Simulation summary

crystal; case; method; remark; shortest edge length of the pseudo-cubic unit cell [Å]; intermediate pseudocubic lattice parameter [Å]; largest pseudocubic lattice parameter [Å]
polar orthorhombic (Pca21) HfO2 with Al on 6.25% of the cation sites and compensating vacancies on 1.56% of the O sites; clamped to the polar phase's (001) plane at -3% biaxial strain, in its own lowest orientation, one quasi-random Hf30Al2O63 cell; DFT-LDA; not checked against measurements; 4.810; 5.012; 5.223
monoclinic (P21/c) HfO2 with Ca on 3.12% of the cation sites and compensating vacancies on 1.56% of the O sites; clamped to the polar phase's (111) plane at -1% biaxial strain, in its own lowest orientation, one quasi-random Hf31CaO63 cell; DFT-LDA; "not checked against measurements; the monoclinic phase is strongly distorted"; 4.999; 5.110; 5.311
t-phase ZrO2 (space group P42/nmc); clamped to the polar phase's (001) plane at +2% biaxial strain, in its own lowest orientation; r²SCAN+rVV10; "not checked against measurements; the tetragonal cell is distorted, and is tetragonal only on average"; 5.138; 5.162; 5.376
tetragonal (P42/nmc) HfO2 with Sc on 18.8% of the cation sites and compensating vacancies on 4.69% of the O sites; stress-free, one quasi-random Hf26Sc6O61 cell; hybrid DFT (HSE06); "not checked against measurements; the tetragonal cell is distorted, and is tetragonal only on average; nearer to cubic than to tetragonal"; 5.074; 5.079; 5.094